DFT results

With DFT-r2SCAN, we obtain for the Hf 4f core level of HfNiGe (space group Pnma) (reference: hafnium, in space group 194) a XPS binding energy referenced to EF of 14.55 eV, a binding energy shift ΔEB of 0.35 eV, an initial-state CLS of 0.22 eV and a screening contribution to the core-level shift of 0.13 eV.
Calculations on the Ba 3d XPS peak of Nb₅Ba₂O₉ (space group P4/mmm) (reference: barium, in space group 229) with DFT-r2SCAN yield a XPS binding energy referenced to EF of 780.75 eV, a binding energy shift ΔEB of 0.25 eV, an initial-state CLS of -1.13 eV and a screening contribution to the core-level shift of 1.39 eV.
With DFT-r2SCAN, we obtain for the Nb 3d XPS peak of rock-salt NbC (reference: niobium, in space group 229) a XPS binding energy referenced to EF of 204.14 eV, a binding energy shift ΔEB of 1.84 eV, an initial-state CLS of 1.74 eV and a screening contribution to the core-level shift of 0.10 eV.
Calculations on the Nb 3d XPS peak of Nb₅Te₄ (space group I4/m) (reference: niobium, in space group 229) with DFT-r2SCAN yield a XPS binding energy referenced to EF of 203.39 eV, a binding energy shift ΔEB of 1.09 eV, an initial-state CLS of 1.25 eV and a screening contribution to the core-level shift of -0.15 eV.
Calculations on the Al 2p XPS peak of AlCaBa (space group I4mm) (reference: aluminium, in space group 225) with DFT-r2SCAN yield a XPS binding energy referenced to EF of 71.81 eV, a binding energy shift ΔEB of -0.89 eV, an initial-state CLS of -0.56 eV and a screening contribution to the core-level shift of -0.33 eV.
Calculations on the Ni 2p3/2 XPS peak of In₄NiLa (space group Cmcm) with DFT-HSE06 yield a XPS binding energy referenced to EF of 850.24 eV.
With DFT-r2SCAN, we obtain for the Rh 3d XPS peak of D019 Rh₃Mo (space group P6₃/mmc) (reference: rhodium, in space group 225) a XPS binding energy referenced to EF of 307.39 eV, a binding energy shift ΔEB of 0.19 eV, an initial-state CLS of 0.12 eV and a screening contribution to the core-level shift of 0.07 eV.
With DFT-HSE06, we obtain for the Al 2p3/2 XPS peak of V-phase AlSc₂Si₂ a XPS binding energy referenced to EF of 73.22 eV.
Calculations on the Sc 2p XPS peak of Al₈Fe₄Sc (space group I4/mmm) (reference: scandium, in space group 194) with DFT-r2SCAN yield a XPS binding energy referenced to EF of 398.48 eV, a binding energy shift ΔEB of 0.18 eV, an initial-state CLS of 0.12 eV and a screening contribution to the core-level shift of 0.06 eV.
Calculations on the Ga 2p XPS peak of Ga₃Co (space group P4₂/mnm) (reference: gallium, in space group 64) with DFT-r2SCAN yield a XPS binding energy referenced to EF of 1116.70 eV, a binding energy shift ΔEB of 0.30 eV, an initial-state CLS of 0.18 eV and a screening contribution to the core-level shift of 0.13 eV.
With DFT-r2SCAN, we obtain for the Cu 2p XPS peak of Cu₃S₂ (space group P4̄2₁m) (reference: copper, in space group 225) a XPS binding energy referenced to EF of 932.25 eV, a binding energy shift ΔEB of -0.45 eV, an initial-state CLS of -0.47 eV and a screening contribution to the core-level shift of 0.02 eV.
Calculations on the Ti 2p XPS peak of GaTiMn₂ (space group P4/mmm) (reference: titanium, in space group 194) with DFT-r2SCAN yield a XPS binding energy referenced to EF of 453.21 eV, a binding energy shift ΔEB of -0.59 eV, an initial-state CLS of -0.74 eV and a screening contribution to the core-level shift of 0.15 eV.
Calculations on the As 3d core level of AsTe (space group Fm-3m) (reference: arsenic, in space group 166) with DFT-r2SCAN yield a XPS binding energy referenced to EF of 40.80 eV, a binding energy shift ΔEB of -0.90 eV, an initial-state CLS of -0.31 eV and a screening contribution to the core-level shift of -0.59 eV.
Calculations on the Hf 4f XPS peak of FeB-type HfSi (reference: hafnium, in space group 194) with DFT-r2SCAN yield a XPS binding energy referenced to EF of 14.33 eV, a binding energy shift ΔEB of 0.13 eV, an initial-state CLS of -0.07 eV and a screening contribution to the core-level shift of 0.20 eV.
With DFT-HSE06, we obtain for the Rh 3d5/2 XPS peak of RhCa₂Sr (space group Cmcm) a XPS binding energy referenced to EF of 304.19 eV.
With DFT-r2SCAN, we obtain for the Nb 3d XPS peak of monoclinic Nb₆C₅ (reference: niobium, in space group 229) a XPS binding energy referenced to EF of 203.87 eV, a binding energy shift ΔEB of 1.57 eV, an initial-state CLS of 1.47 eV and a screening contribution to the core-level shift of 0.10 eV.